DFT results

crystal	system	theory	remark	infrared intensity (per cell, field normal to the surface) [km/mol]
α-cristobalite SiO₂(101) surface with 4.9 single silanol groups per nm²	band of the bend of OH bonded to Si (mixed with the Si-O stretch of OH bonded to Si; motion of the slab's own bonds; the lower in wavenumber of 2 such; one mode per cell) at the reacting site before the step O-SiMe3* + Al2Me6 → O-Al2Me5* + SiMe4 (earlier: SiMe3(NMe2) binds at O-H and loses NMe2 as HNMe2), 1.6 nm² surface cell	r2SCAN+rVV10	not checked against measurements	7.4